Simulation summary

Q: What does ωB97M-V//r2SCAN+rVV10 give for the ligand transfer F* + TiCl4 → Cl* + TiFCl3, which hands Cl to a top Zr atom (originally bonded to 5 F and 3 O; already with 2 Cl in place of as many F) on ZrO2(-111) (monoclinic, fluorinated surface, 18.0 F/nm²) (1.33 nm² supercell) (remark: not checked against measurements; other bonds change too; the ligand ends on another atom; the starting surface has a lower form; the surface is metastable, as it has a lower form)?
A: The reaction energy at infinite separation of both reactants and products is 0.18 eV.